Computed values

Y<sub>4</sub>Ge<sub>2</sub>Br<sub>3</sub>Cl (Cm, #8) by HSE06+D3(BJ) -> formation energy -1.84 eV/atom
La<sub>4</sub>Se<sub>3</sub>O<sub>4</sub> (Amm2, #38), -2.4% (010) biaxial strain by r²SCAN (remark: doubtful) -> energy relative to the unstrained cell 11.51 meV/atom
ScCu4Al (F-43m) by WC -> density of states within about 0.2 eV of the Fermi level 0.169 states/eV per atom, shear modulus (Hill average) 70.65 GPa, Young's modulus (Hill average) 181.9 GPa, elastic constant C11 214.4 GPa, elastic constant C12 106.3 GPa, elastic constant C44 84.52 GPa
KRbMg2Bi2 (P4mm) by GGA-PBEsol (remark: without LO-TO splitting) -> highest zone-center phonon 246 cm-1
Sc<sub>5</sub>FeSe<sub>6</sub> (scandium iron selenide) (P-31m, #162), at the lattice parameters of Sc<sub>5</sub>FeTe<sub>6</sub> by GGA-PBEsol -> mean distance to the nearest neighbour 2.870 Å, mean distance from the Se site to its 6 nearest neighbours 2.881 Å
C15b ZrCu<sub>5</sub> by LDA -> volume 12.6 Å³/atom
Cd<sub>3</sub>Zn<sub>4</sub>Se<sub>7</sub> (cadmium zinc selenide) (R3m, #160) by LDA -> volume 24.2 Å³/atom
VRe<sub>2</sub> intermetallic (I4/mmm, #139) by r²SCAN -> density of states within about 0.2 eV of the Fermi level 0.668 states/eV per atom, mean Fermi velocity 6.161 10⁵ m/s